polar Pca2₁ phase of ZrO2 with 6.25 cat.% Lu and compensating vacancies on 1.56% of O sites, -2% biaxially strained (001) film, disorder represented by a single Zr30Lu2O63 SQS, concerted polarization flip along the tetragonal pathway by r2SCAN+rVV10 → transition-state cell volume normalised by the number of cation sites 33.20 Å^3, calculated energy gap (at the transition state) 4.08 eV
antipolar orthorhombic (Pbca) Hf0.5Zr0.5O2 co-doped with 6.25 cat.% Al and 6.25 cat.% Ta, in-plane lattice fixed to the polar phase's (001) plane at +2% biaxial strain, most stable orientation of this phase, one Hf14Zr14Al2Ta2O64 special quasirandom structure by r2SCAN+rVV10 → V per cation 33.43 Å^3, mean biaxial stress (tension positive) 7.8 GPa
tetragonal (P42/nmc) HfO2 with Lu on 6.25% of the cation sites and compensating vacancies on 1.56% of the O sites, clamped to the polar phase's (001) plane at +2% biaxial strain, in its own lowest orientation, one quasi-random Hf30Lu2O63 cell by r2SCAN+rVV10 (remark: the tetragonal cell is distorted, and is tetragonal only on average) → V per cation 34.63 Å^3, mean biaxial stress (tension positive) 3.8 GPa
wurtzite Al0.75Sc0.25N co-doped with Zn (8.33% of cation sites) and Zr (8.33% of cation sites), stress-free, single Al28Sc12Zr4Zn4N48 special quasirandom structure, lowest-barrier path found without constraints for polarization reversal in 48 formula units by r2SCAN+rVV10 → transition-state cell volume normalised by the number of cation sites 23.43 Å^3, saddle-point c/a ratio 1.459, calculated energy gap (at the transition state) 2.00 eV